Calculated properties

HSEsol run on CuI, sheet, -1.5% uniaxial strain in its plane, at right angles to a shortest lattice vector finished: electron affinity = 2.4 eV